Calculated properties

An O atom (bonded to 1 Ga and 3 Zn; 3.18 Å from the defect) at an O vacancy (charge +2; the missing O was bonded to 1 In, 1 Ga and 2 Zn; nearest metals In at 2.4 Å, Zn at 2.4 Å, Ga at 2.6 Å, Zn at 3.0 Å and Zn at 3.2 Å) in non-crystalline InGaZnO4 formed by cooling at 270 kelvin per picosecond was studied in LAK on r²SCAN geometries (remark: such values missed their lab check; a learned potential made the glass), where its electric quadrupole coupling constant C_Q of the O-17 nucleus equals 2.25 MHz.
Within LAK on r²SCAN geometries, an O atom (bonded to 3 In; 2.68 Å from the defect) at an O vacancy holding one H (charge +1; as H on metal; the missing O was bonded to 3 In and 1 Ga; nearest metals In at 2.1 Å, Ga at 2.1 Å, In at 2.4 Å, In at 2.6 Å and In at 3.3 Å) in amorphous In-Ga-O with In:Ga = 2:1 (remark: such values missed their lab check; a learned potential made the glass) is found to have an electric quadrupole coupling constant C_Q of the O-17 nucleus of 4.14 MHz.